{"compound": "Tl2(SH)Br", "space_group": "P21/m", "method": "r2SCAN+rVV10", "ΔH_f [eV per atom]": -0.6}
{"compound": "RbCuCdS2", "space_group": "Cmme", "method": "r2SCAN+rVV10", "occupation n_3p per S atom": 5.1, "barycentre of the filled part of the S 3p band referenced to the valence band edge E_v [eV]": -2.46}